We ran r2SCAN+rVV10 on triclinic Nb₂Se₉(001) covered by cubic CsPbBr₃(100) and found that its work of separation is 0.221 J/m², its shortest distance across is 3.45 Å and its interface dipole is 0.0844 eV. We ran r2SCAN+rVV10 on cubic ZnS(110) covered by bixbyite Gd₂O₃(110) and found that its work of separation is 1.46 J/m², its shortest distance across is 1.93 Å and its interface dipole is -2.66 eV. When tetragonal MgF₂(110) covered by cubic InSb(110) is calculated with r2SCAN+rVV10, the work of separation is 0.568 J/m², the shortest distance across is 2.40 Å and the interface dipole is -0.399 eV. When tetragonal HfSiS(001) covered by cubic MgPd(100) is calculated with r2SCAN+rVV10, the work of separation is 1.58 J/m², the shortest distance across is 2.35 Å and the contact potential is -0.162 eV. When body-centered cubic Nb(100) covered by cubic TiN(100) is calculated with r2SCAN+rVV10, the work of separation is 2.78 J/m², the shortest distance across is 2.23 Å and the contact potential is -0.801 eV. When tetragonal La₂O₂Te(101) covered by tetragonal WSi₂(101) is calculated with r2SCAN+rVV10 (remark: this method failed a lab check: work of separation), the work of separation is 0.654 J/m². When cubic HfO₂(110) covered by delafossite PtCoO₂(011̄2) is calculated with r2SCAN+rVV10 (remark: this method failed a lab check: work of separation), the work of separation is 1.55 J/m². We ran r2SCAN+rVV10 on hexagonal Mg(0001) covered by MgCu2-type YNi₂(100) and found that its work of separation is 2.12 J/m², its shortest distance across is 2.42 Å and its contact potential is 0.144 eV. We ran r2SCAN+rVV10 on orthorhombic As₂SO₆(001) covered by hexagonal Zr(101̄1) (remark: this method failed a lab check: work of separation) and found that its work of separation is 5.30 J/m². When trigonal CaMg₂Bi₂(101̄1) covered by monoclinic TaAs₂(201̄) is calculated with r2SCAN+rVV10 (remark: this method failed a lab check: work of separation), the work of separation is 0.794 J/m². When Fm-3m Pd(111) on P-31m Ta2N(0001), fit 3 is calculated with r2SCAN+rVV10, the work of separation is 5.63 J/m², the shortest distance across is 2.47 Å and the contact potential is 0.488 eV. When ferroelectric orthorhombic HfO₂(100) covered by rhombohedral GeSb₂Te₄(0001) is calculated with r2SCAN+rVV10, the work of separation is 0.349 J/m², the shortest distance across is 3.17 Å and the interface dipole is -0.430 eV.